Computed values

r²SCAN + SOC predicts that Pt3In2 [P63/mmc] (remark: The undoped crystal's own electrons and holes change the coefficient by 10 μV/K or more up to 10²¹ per cm³ at 300 K, up to 10²¹ at 600 K and up to 10²¹ at 900 K, and the second set's often at heavier doping and lower temperature too. Those values, of which some even have their sign reversed, hang on the overlap, and on giving electrons and holes the same relaxation time) has a Seebeck coefficient along a at zero doping and T = 300 K of -4 μV K⁻¹ and a Seebeck coefficient along a at zero doping and T = 600 K of -8 μV K⁻¹.
r2SCAN gives AsO$_{8}$Sc$_{2}$V [I$\bar{4}$m2] a u$_{rms}$ of Sc along c at 298 K of 0.069 angstrom, an rms vibrational amplitude of scandium in a direction perpendicular to c at 298 K of 0.070 angstrom, a u$_{rms}$ of V along c at 298 K of 0.053 angstrom, an rms vibrational amplitude of vanadium in a direction perpendicular to c at 298 K of 0.064 angstrom, a u$_{rms}$ of As along c at 298 K of 0.054 angstrom and an rms vibrational amplitude of arsenic in a direction perpendicular to c at 298 K of 0.066 angstrom.
HSE06 predicts that FNPu [P4/nmm] has a computed bandgap energy of 1.68 eV.
r²SCAN+rVV10 predicts that a Ba$_{3}$As$_{2}$O$_{8}$(0001)/silica(101) [I$\bar{4}$2d] stack has a work of separation of 0.14 J m-2, a minimum atom–atom distance between film and substrate of 2.87 angstrom and an interfacial dipole of 0.03 eV.
r2SCAN predicts that Au$_{2}$Mg$_{7}$Pt$_{2}$ [Imm2] has an electric field gradient V$_{zz}$ at Pt of -6.58 ×10²¹ V/m² and an asymmetry parameter of the electric field gradient at Pt of 0.41.
r2SCAN gives RuS$_{6}$V$_{3}$ [P$\bar{1}$] a T$_{CW}$ of -195 K.
r²SCAN + SOC gives ScCo2RhB [P4/mmm] a magnetic anisotropy constant K of -0.81 MJ/m³ and a magneto-crystalline anisotropy energy E$_{MCA}$ of -0.16 meV per magnetic atom.
HSE06 gives a Cu interstitial defect in amorphous LaAlO$_{3}$ (remark: this method failed its lab check; a learned potential made the glass) a standard deviation of the (+3/+2) charge transition level above the VBM across sites of 0.37 eV and a standard deviation of the (+3/+1) charge transition level above the VBM across sites of 0.14 eV.
r²SCAN with HSE06's shift predicts that amorphous indium-tellurium (13 at.% In and 87 at.% Te) has a computed band gap energy by the Tauc method of 0.749 eV.
HSE06 + SOC predicts that holes in TiFeCoGa [F-43m] has a Seebeck coefficient α for a doping density of 1e+18/cm³ at 300 K of 472 μV K⁻¹, a Seebeck coefficient α for a doping density of 1e+19/cm³ at 300 K of 284 μV K⁻¹, a Seebeck coefficient α for a doping density of 1e+20/cm³ at 300 K of 127 μV K⁻¹ and a Seebeck coefficient α for a doping density of 1e+21/cm³ at 300 K of 35 μV K⁻¹.
r2SCAN gives suolunite (Ca2Si2O5(OH)2·H2O) [Fdd2] (at 300 K) a frequency at which the normalised accumulated lattice thermal conductivity for 100 nm crystallites reaches 50% of 78 cm-1.
GW (G0W0@r²SCAN) gives AlCuMg$_{14}$O$_{16}$ [P4/mmm] a computed bandgap energy of 3.41 eV.
r2SCAN predicts that AsHf$_{4}$Ir [P4/mcc] has an abs(C$_{Q}$) for Ir of 413 MHz and a highest Ir NQR frequency of 206 MHz.
r2SCAN predicts that BaAu2Sn2 [I4/mmm] has an abs(C$_{Q}$) for Au of 103 MHz and a highest Au NQR frequency of 51.7 MHz.
HSE06 predicts that a random alloy of Cd0.5Zn0.5SnAs2 [I-42d] has a computed bandgap energy of 0.49 eV.
r²SCAN + SOC predicts that B$_{4}$Mn [Pnnm] has a μ$_{orb}$ of Mn (spins ∥ b) of -0.009 μB.